Computed values

crystal; symmetry; functional; remark; result; measured
RuO2; Pa-3; HSE06; without LO-TO splitting; top optical phonon 633 cm-1; RuO2 (rutile, P42/mnm): highest zone-centre phonon 716 cm⁻¹ (single crystal, B2g, highest of Raman-active modes only, Raman scattering)
NiPdZr₄; #123; EAM (force field); -; volume 19.5 Å³/atom; -